Simulation summary

rhombohedral Al3Ga3InP7 (space group R3m, No. 160), neutral P vacancy defect (site 3 of 7), 42-atom cell by LDA (remark: doubtful) → cell spin magnetic moment 0.375 μB, highest spin moment of any atom 0.097 μB